Calculated properties

ωB97M-V/SMD//B3LYP-D4 predicts that the aqueous cleavage of the Si-O bond of Si-OH at a corner of the cube Si8O12, whose other corners bear H (a cluster model of SiO2) by HF with H3O⁺ (3 extra explicit H2O, [preassociated etchant] = 1 M, associative mechanism) (remark: this method missed its lab check) has a Gibbs energy of the reactant complex relative to the separated reactants (25 °C) of 26.0 kJ/mol, a Gibbs energy of the first transition state relative to the separated reactants (Si-F forms and 2 H transfers, 25 °C) of 71.4 kJ/mol, a Gibbs energy of the first intermediate relative to the separated reactants (adduct, 25 °C) of 38.5 kJ/mol, a Gibbs energy of the second intermediate relative to the separated reactants (adduct, 25 °C) of 20.4 kJ/mol, a Gibbs energy of the third transition state relative to the separated reactants (Si-O breaks, 25 °C) of 54.1 kJ/mol and a Gibbs energy of the product complex relative to the separated reactants (25 °C) of 9.5 kJ/mol.
rev-vdW-DF2 predicts that the conversion of adsorbed H2O and adsorbed iodine into adsorbed HI and adsorbed OH on Ni/Si-terminated NiSi(111) (remark: not checked against measurements) has a reaction energy (each species adsorbed separately) of 0.49 eV.
PBE0-D3(BJ)//ωB97X-D3(BJ) predicts that gaseous CrI2 (name: chromium diiodide) (remark: not checked against measurements; probably a little low, as the bonds to iodine come out too short) has a vertical electron affinity of 2.64 eV.
rev-vdW-DF2//r2SCAN+rVV10 predicts that the reaction C3H7Si* → C3H7* + Si* at a full inhibitor layer of trichloro(propyl)silane (bound by Si(nPr)Cl3 → SiC3H7* + 3 Cl*; 1.3 per nm²) on bare W(110) (1.48 nm² cell) (remark: r2SCAN+rVV10 missed its lab check on layers' densities and losses) has an activation barrier of 1.50 eV.
harmonic transition-state theory on RPBE//rev-vdW-DF2 gives the formation of C5H5* and SiH2* from cyclo[CH(SiH2)CHCHCHCH]* on IrSi(011) with Si termination (lattice constants b < a < c) (remark: the saddle is mainly another motion than the bond's breaking) a log10 of the forward rate constant in s⁻¹ (200 °C) of 6.3, a log10 of the forward rate constant in s⁻¹ (300 °C) of 7.5, a log10 of the forward rate constant in s⁻¹ (400 °C) of 8.4 and a log10 of the backward rate constant in s⁻¹ (300 °C, per site at unit coverages) of 7.1.
ωB97M-V//ωB97X-D3(BJ) gives the gas-phase dissociation SnCl2(OMe)⁺ → SnCl2⁺ + OCH3 (remark: not checked against measurements) a dissociation energy at 0 K of 2.87 eV.
detailed balance with unit sticking on r2SCAN+rVV10//rev-vdW-DF2 gives CH2NH adsorbed on Al-terminated θ-CuAl2(001) (remark: the same calculation in rev-vdW-DF2 missed its lab check on binding energies) a log10 of the desorption rate constant in s⁻¹ (200 °C) of -11.6, a log10 of the desorption rate constant in s⁻¹ (300 °C) of -6.5 and a log10 of the desorption rate constant in s⁻¹ (400 °C) of -2.9.
DFT (LDA) predicts that a 5-layer stack of BN in Ab Bc Ab Bc Cb stacking (site letters run upward through the stack, cations lowercase and anions uppercase) (remark: not checked against measurements) has a valence band maximum relative to the vacuum above of -5.985 eV and a conduction band minimum relative to the vacuum above of -1.942 eV.